Simulation summary

monoclinic ScSe₂ (C2/m, No. 12) was studied in r²SCAN+rVV10, where its energy of formation equals -1.59 eV/atom.